Within r2SCAN, a Zn atom (bonded to 4 O at 1.88 to 2.11 Å) in amorphous Ga-Zn oxide (Ga:Zn = 1:1) (defect-free, quenched sample 7) (remark: such values missed their lab check; a learned potential made the glass) is found to have a quadrupole coupling C_Q of ⁶⁷Zn of 22.8 MHz and a field-gradient asymmetry η of 0.87. A Zn atom (bonded to 5 O; 3.50 Å from the defect) at an O vacancy holding one H (charge -1; as H on metal; the missing O was bonded to 3 In; nearest metals In at 1.4 Å, In at 2.2 Å, In at 2.6 Å, In at 3.6 Å and Ga at 3.8 Å) in amorphous In-Ga-Zn oxide (In:Ga:Zn = 4:1:1) was studied in LAK on r2SCAN geometries (remark: such values missed their lab check; a learned potential made the glass; metals trap two of the electrons, and in HSE06 such forms are almost never as stable as charge +1; includes a lasting rearrangement of the glass), where its quadrupole coupling C_Q of ⁶⁷Zn equals 14.8 MHz.